Al$_{3}$YN$_{4}$ (#8), indium incorporated on the yttrium sublattice (In$_{Y}$), an ordered alloy by HSE06 hybrid DFT (remark: this charge state isn't settled) => nearest-neighbour In–N distance, charge state +1 2.08 Å, off-centre displacement of the In atom at charge +1 0.16 Å, nearest-neighbour In–N distance, charge state 0 2.07 Å, off-centre displacement of the In atom at charge 0 0.05 Å
clean Cu(111), reaction EtI → C2H4I* + H* (by C-H scission; EtI = iodoethane), 0.88 nm² cell by rev-vdW-DF2//r2SCAN+rVV10 (remark: r2SCAN+rVV10 missed its lab check on barriers; a lower path may exist) => surface reaction barrier starting from the adsorbed state 1.55 eV, E$_{TS}$ relative to the separated reactants 0.89 eV
amorphous mixed oxide of indium, gallium and zinc in the atomic proportions 1:3:6, O atom (of a hydroxyl; neighbours Zn at 1.99 Å (which has 5 O), Zn at 2.00 Å (5 O), Ga at 2.21 Å (5 O); H at 0.989 Å; 0.99 Å from the defect) at interstitial H (charge -1; as a hydroxyl; nearest metals Zn at 2.4 Å, Zn at 2.4 Å, Zn at 2.6 Å, Ga at 2.7 Å and Ga at 2.8 Å) by r2SCAN ΔSCF (remark: a learned potential made the glass; metals trap two of the electrons, and in HSE06 such forms are almost never as stable as charge +1; includes a lasting rearrangement of the glass; without the cell's charged background, about 0.2 eV higher per unit of positive charge) => O 1s chemical shift in binding energy, referenced to the average of all O sites in the defect-free film 0.47 eV
reaction InH$_{2}$I(g) + e⁻ → InHI⁺(g) + H⁻(g) + e⁻ by PBE0-D3(BJ)//ωB97X-D3(BJ) (remark: not checked against measurements) => thermochemical threshold at 0 K 9.24 eV
gas-phase ion-pair formation e⁻ + GeCl3(Me-amd) → GeCl3⁻ + Me-amd⁺ (rearranged) + e⁻, Me-amd: N,N'-dimethylacetamidinato by ωB97M-V//ωB97X-D3(BJ) (remark: not checked against measurements) => thermochemical threshold at 0 K 7.61 eV
reaction of Sn(OH)$_{3}$(OGa(OH)$_{2}$(H$_{2}$O)) with HCl in water to yield GaCl(OH)$_{2}$(H$_{2}$O) and Sn(OH)$_{4}$, undissociated molecules at 1 mol/L in pure water, no explicit solvent by r2SCAN-D4/SMD//B3LYP-D4 (remark: checked against only a few measurements) => Gibbs free energy of reaction at 25 °C -63.1 kJ mol⁻¹
copper dialuminide (#140), isolated 1.98 nm thick (110) slab, 19 atomic layers, both faces Al-terminated and cut 0.77 Å above the next Cu layer by PBEsol on rescaled r2SCAN geometries (remark: this method missed its lab check on elements' work functions) => electron work function 4.39 eV
gallium zinc oxide (amorphous, 5 Ga per 1 Zn), O atom (neighbours Ga at 1.88 Å (which has 4 O), Ga at 1.88 Å (4 O), Ga at 1.92 Å (3 O); 2.96 Å from the defect) at an O vacancy holding one H (charge 0; as H on metal; the missing O was bonded to 2 Ga and 1 Zn; nearest metals Ga at 1.6 Å, Ga at 1.8 Å, Zn at 2.2 Å, Ga at 2.9 Å and Ga at 3.1 Å) by LAK on r2SCAN geometries (remark: a learned potential made the glass; it may ionize in a larger cell; this form is never the stable one in HSE06) => s-like net spin within the atom's PAW radius 0.007 electrons, p component of the local spin magnetization in the PAW sphere 0.058 electrons